Simulation summary

Compound; Space group; System; Theory; Remark; Result
Pt2PdCu3; P4/mmm; -; LDA; -; density of states within about 0.2 eV of the Fermi energy 0.988 states/eV per atom
Hf2V3Ni; No. 166; -; optB88-vdW; -; density of states within about 0.2 eV of the Fermi energy 0.994 states/eV per atom
TiIrRuCu; Pmmm; -; r²SCAN+D3(BJ); -; "density of states within about 0.2 eV of the Fermi energy 0.930 states/eV per atom; average band velocity magnitude at E_F 3.307 10⁵ m/s; polarization-averaged intraband plasma energy 5.408 eV; directionally averaged resistivity–mean free path product 7.720 10⁻¹⁶ Ω m²"
GeSeTe; No. 12; -; N12; -; density of states within about 0.2 eV of the Fermi energy 0.378 states/eV per atom
Pt7Te; No. 225; -; WC; -; density of states within about 0.2 eV of the Fermi energy 1.368 states/eV per atom
La3As2Sb; No. 164; -; PBEsol; -; "density of states within about 0.2 eV of the Fermi energy 0.170 states/eV per atom; arithmetic mean of the Voigt and Reuss shear moduli 37.24 GPa; Young's modulus E in the Hill approximation 94.03 GPa; single-crystal elastic constant C11 111.6 GPa; single-crystal elastic constant C12 35.15 GPa; single-crystal elastic constant C13 50.26 GPa"
Ag5InSb; No. 123; -; r²SCAN+rVV10; -; density of states within about 0.2 eV of the Fermi energy 0.308 states/eV per atom
NiCu2; No. 164; +0.75% uniaxial strain along [11-20]; SCAN; -; "density of states within about 0.2 eV of the Fermi energy 0.571 states/eV per atom; average band velocity magnitude at E_F 4.979 10⁵ m/s"
Pd3Zn; No. 221; +0.75% biaxial strain in the (001) plane; WC; -; "density of states within about 0.2 eV of the Fermi energy 1.024 states/eV per atom; average band velocity magnitude at E_F 3.577 10⁵ m/s; E(ε) − E(0) 0.557 meV atom⁻¹; average in-plane normal stress (+ tensile, − compressive) 0.652 GPa"
V2PdCu; No. 123; -; r2SCAN; -; "density of states within about 0.2 eV of the Fermi energy 1.009 states/eV per atom; average band velocity magnitude at E_F 3.278 10⁵ m/s; polarization-averaged intraband plasma energy 4.965 eV; ab-plane unscreened plasma frequency 5.367 eV; intraband plasma frequency ω_p (E ∥ c) 4.040 eV; directionally averaged resistivity–mean free path product 8.085 10⁻¹⁶ Ω m²"
Sc3Ni2Zn; No. 123; on the lattice of Sc3Pd2Zn; r2SCAN; -; density of states within about 0.2 eV of the Fermi energy 0.659 states/eV per atom
CoTe5; No. 10; at 1 GPa; LDA; -; density of states within about 0.2 eV of the Fermi energy 0.619 states/eV per atom
Ti4SiN3; No. 166; -; r2SCAN; -; density of states within about 0.2 eV of the Fermi energy 0.558 states/eV per atom
TaW3Mo4; No. 47; -1.5% biaxial strain in the (100) plane; rev-vdW-DF2; -; density of states within about 0.2 eV of the Fermi energy 0.513 states/eV per atom
Tl2SbBi; No. 122; -; PBEsol; -; density of states within about 0.2 eV of the Fermi energy 0.186 states/eV per atom
SnSTe; No. 186; -; SCAN+rVV10; -; density of states within about 0.2 eV of the Fermi energy 0.267 states/eV per atom
Ag2Cu3; C2/m; on the lattice of Pd2Cu3; PBEsol; -; "density of states within about 0.2 eV of the Fermi energy 0.278 states/eV per atom; polarization-averaged intraband plasma energy 9.033 eV; directionally averaged resistivity–mean free path product 7.299 10⁻¹⁶ Ω m²"
Ca3Zn; No. 221; -; LDA; -; density of states within about 0.2 eV of the Fermi energy 1.328 states/eV per atom
WPt2Cu; No. 123; -0.75% biaxial strain in the (100) plane; r²SCAN+SOC; -; "density of states within about 0.2 eV of the Fermi energy 0.420 states/eV per atom; average band velocity magnitude at E_F 5.529 10⁵ m/s; E(ε) − E(0) 2.197 meV atom⁻¹; average in-plane normal stress (+ tensile, − compressive) -3.451 GPa"
MgCu; No. 123; on the lattice of MgNi; LDA; -; "density of states within about 0.2 eV of the Fermi energy 0.270 states/eV per atom; average band velocity magnitude at E_F 11.76 10⁵ m/s"
AgSn2; No. 166; -; HSE06; -; density of states within about 0.2 eV of the Fermi energy 0.492 states/eV per atom
Ti2Al; P63/mmc; on the lattice of Ti2Sn; MS2; -; density of states within about 0.2 eV of the Fermi energy 1.233 states/eV per atom
PbAu2ZnGa; P3m1; -; vdW-DF2; doubtful: it relaxed to a cell whose proportions differ from the given one's by over 8%; density of states within about 0.2 eV of the Fermi energy 0.475 states/eV per atom
CuBiOTe; P4/nmm; +1.5% uniaxial strain along [100], other dimensions held; vdW-DF-cx; -; density of states within about 0.2 eV of the Fermi energy 0.118 states/eV per atom